Calculated properties

- Sr2GaTaO6 (Fm-3m): r2SCAN, averaged at 300 K average hole effective mass 1.88 m_0
- hexagonal KLi3Bi2 (P63/mmc): r2SCAN magnetic moment 0.00 μB per atom
- 3R-Lu2CCl2: r2SCAN+D4 mean atomic volume 20.3 Å3/atom
- monoclinic V5Mo7P4 (C2): r2SCAN, from the Fermi surface direction-averaged plasma frequency 1.85 eV